First-principles data

* AgZnGaS3 (Cm), (010) facet: r2SCAN+rVV10 semilocal electron affinity 4.39 eV, semilocal ionisation energy 5.67 eV
* Tl8Al4Si2Te3Se11 (P1), (001) facet: r2SCAN+rVV10 semilocal electron affinity 3.74 eV, semilocal ionisation energy 4.75 eV
* KMo2O4F5 (Pnma), (010) surface: r2SCAN+rVV10 semilocal electron affinity 5.73 eV, semilocal ionisation energy 9.26 eV
* Ga8O11F2 (C2/m), (100) facet: r2SCAN+rVV10 semilocal electron affinity 4.18 eV, semilocal ionisation energy 7.33 eV
* Li6MgTe4 (P42/nmc), (201) facet: r2SCAN+rVV10 semilocal electron affinity 1.91 eV, semilocal ionisation energy 4.90 eV
* Li2Cr2O7 (P21/c), (100) surface: r2SCAN+rVV10 (remark: about 0.4 eV less on a face of like energy) semilocal electron affinity 6.00 eV, semilocal ionisation energy 8.72 eV
* ScAl7N8 (Cm), (001) facet: r2SCAN+rVV10 (remark: from the mean of two faces 1.8 eV apart; about 0.4 eV more on a face of like energy) semilocal electron affinity 0.96 eV, semilocal ionisation energy 5.59 eV
* Cs2Rb6K6Si4Te3F24 (I4mm), (107) facet: r2SCAN (remark: about 0.5 eV more on a face of like energy) semilocal electron affinity 0.39 eV, semilocal ionisation energy 3.01 eV
* W7S30 (P1), (001) facet: r2SCAN+rVV10 semilocal electron affinity 3.75 eV, semilocal ionisation energy 5.61 eV
* NbReO6 (P-421m), (001) facet: r2SCAN+rVV10 semilocal electron affinity 6.04 eV, semilocal ionisation energy 8.37 eV
* LuHfTaO6 (Pc), (010) facet: r2SCAN semilocal electron affinity 4.02 eV, semilocal ionisation energy 7.95 eV
* LiGe6(BF4)N6F6 (P21), (001) facet: r2SCAN+rVV10 (remark: from the mean of two faces 0.4 eV apart) semilocal electron affinity 5.82 eV, semilocal ionisation energy 9.33 eV